Calculated properties

According to r²SCAN, BiCl6V (space group R-3) (uniaxially strained by +1% along [0001]) has an average strain perpendicular to the loading direction of -0.347 %.
At the WC level, H2PbSr3 (space group Cmcm) shows a cell volume per atom of 26.5 Å^3/atom.
At the PBEsol level, CaCu2S3SeSi (space group Cm) shows a transverse elastic wave velocity in the polycrystal of 2.204 km s⁻¹ and a Debye temperature ΘD from the average sound velocity of 272.5 K.
According to HSE06, Rh6CoNiAl8 (space group I4/mmm) (+3% biaxial strain in the (001) plane, other dimensions held) has an electronic DOS in a window of about ±0.4 eV centered on the Fermi energy of 0.253 states/eV per atom, a ΔE vs. the undeformed cell of 32.94 meV per atom and an average in-plane stress (tensile positive) of 12.82 GPa.